Simulation summary

compound  functional  remark  enthalpy of activation at 298 K (one step) [kJ/mol]
gas-phase reaction PH2(NEtMe) → PH + HNEtMe  r2SCAN-D4//PBE0-D3(BJ)  not checked against measurements; the products need a change of spin  199.2